Calculated properties

[DD-RSH-CAM] monoclinic HfO2 in P21/c, Be on Hf's site (remark: this charge state isn't settled): displacement of the Be atom from the lattice site (charge +2) = 1.11 Å